DFT results

r2SCAN+rVV10 predicts that a single manganese impurity atom in In4As3Se (I-42m) (remark: it replaces In) has a ΔH_sol at saturation of -0.39 eV, a volume change of -19.0 Å³ per solute atom and an impurity moment μ_imp of 4.2 μB. r2SCAN predicts that dilute substitutional O on the B site in manganese monoboride (Cmcm) has a ΔH_sol at saturation of 4.13 eV and a volume change of 5.1 Å³ per solute atom.